DFT results

At the TASK level, oxygen vacancy near the a-HfO2/a-Al2O3 interface (d = 5.5 Å from interface 1 into a-HfO2, local coordination 3 × Hf) (remark: one site in one model; not converged with the cell's size; a lower structure may be missing; the same calculation in HSE06 missed its lab check) shows an effective correlation energy U for defect charge q = +1 of -0.41 eV.

According to r²SCAN, extra O atom at an interstitial site near the amorphous HfO2/amorphous In2O3 interface (host: amorphous In2O3, depth from interface 1: 1.0 Å, coordination at charge +2: 1 Hf + 2 In, at charge -2: 2 Hf + 2 In) (remark: one site in one model; the defect moves or rebonds away from this site; not converged with the cell's size; the same calculation in HSE06 missed its lab check) has an effective correlation energy U for defect charge q = +1 of -0.68 eV.

At the HSE06 level, interstitial H near the interface of amorphous La2O3 on amorphous SiO2 (1.6 Å into the amorphous La2O3 from interface 1, bonded to 1 La + 1 O at charge +1, bonded to 3 La at charge -1) (remark: one site in one model; the H stays a proton, with its electrons on the stack's own atoms; not converged with the cell's size; its depth differs with its charge; this method missed its lab check) shows an effective correlation energy U for defect charge q = 0 of -3.18 eV.

At the HSE06 level, an In vacancy close to the interface between Al2O3 and the cation-terminated (001) surface of In0.5Ga0.5As (3.3 Å into the In0.5Ga0.5As from interface 2, the lower cation-terminated (001) face of In0.5Ga0.5As against Al2O3, at a site bonded to 4 As) (remark: one site in one model; the defect moves or rebonds away from this site; not converged with the cell's size; this method missed its lab check) shows an effective correlation energy U for defect charge q = +2 of -1.28 eV.